The (0 1 0) surface of ordered CdS0.25Se0.75 [C2/m, #12] (d_slab = 5.9 Å) was studied in DFT (LDA), where its electron work function equals 5.2 eV.
The (0 0 1) surface of RuMgO4 [P2/c, #13] (d_slab = 10.1 Å) was studied in DFT-PBEsol, where its electron work function equals 5.7 eV.
The (0 1 0) surface of NiMgSi [Pnma, #62] (d_slab = 11.9 Å) was studied in r2SCAN+rVV10, where its electron work function equals 4.5 eV.
Within AM05, the (10-10) surface of Cu4Ti3Si2 [P-62m, #189] (d_slab = 15.7 Å) is found to have an electron work function of 3.3 eV.
The (1 0 0) surface of AlAgRuTi [I-4m2, #119] (d_slab = 7.5 Å) was studied in r2SCAN+rVV10, where its electron work function equals 4.2 eV.
Within vdW-DF2, the (0 0 1) surface of Zr8CN2 [C2/m, #12] (d_slab = 9.7 Å) is found to have an electron work function of 3.3 eV.
Within DFT-HSE06, the (0 1 0) surface of Cu6Ag [Immm, #71] (d_slab = 8.7 Å) is found to have an electron work function of 4.3 eV.
The (1 1 0) surface of PtCaP [P2_13, #198] (d_slab = 8.7 Å) was studied in DFT-r2SCAN, where its electron work function equals 2.7 eV.
Within DFT-r2SCAN, the (1 0 1) surface of IrTa [I4_1/amd, #141] (d_slab = 10.6 Å) is found to have an electron work function of 4.9 eV.
The (1 1 0) surface of CoTa8 [I4/mmm, #139] (d_slab = 13.5 Å) was studied in optB88-vdW, where its electron work function equals 4.5 eV.
Within DFT-r2SCAN, a (100) film of Ta4Rh5 (about 8 Å thick ({110} on the underlying cubic axes)) is found to have an electron work function of 4.2 eV.
Within DFT-PBEsol, a (110) thin film of InSrBa (≈14-Å-thick layer) is found to have an electron work function of 2.8 eV.